zinc-blende gallium antimonide, oxygen interstitial by DD-RSH-CAM => shortest O–Ga bond length, q = 0 1.80 angstrom, shortest O–Ga bond length, q = -2 1.94 angstrom